Simulation summary

| compound | space group | case | functional | remark | isotropic part of the fluorine-19 hyperfine coupling [MHz] | anisotropic ¹⁹F hyperfine constant b (A∥ = a + 2b) [MHz] |
|---|---|---|---|---|---|---|
| HfZrO<sub>4</sub> (HZO) | Pc | pair made of Y on the Hf site and F on the O site, polar orthorhombic phase, Hf and Zr in alternate (001) planes, charge +1, spin 1/2, on the O site with 2 Hf and 1 Zr at a mean 2.11 Å, about C1 symmetry, nucleus: F with 1 Y at 2.20 Å, 1 Zr at 2.21 Å, 1 Hf at 2.23 Å and 1 O at 2.41 Å, part of the defect, 3.17 Å from the atom with the most spin | PBEsol on HSE06 geometries | a lower, rearranged state exists; in a test radical the isotropic part was over 25% off the all-electron value | 0.77 | 1.29 |